Formula; System; Method; Remark; Initial-state energy, E_IS, with the lone neutral dangling bond and H2S in the gas phase as the energy zero [eV]; Transition-state energy, E_TS, with the bare neutral dangling bond and H2S in the gas phase as the energy zero [eV]; ΔE_FS vs. DB⁰ + H2S(g) [eV]
near-interface Si dangling bond with three O neighbours in SiO2/Si(001) (model 3); 3.6 Å into the amorphous SiO2 from interface 2, total charge 0, reaction: Si• + H2S → Si-SH + H; LC-ωPBE; "one path at one site in one model; not checked against measurements"; 0.14; 0.40; 0.15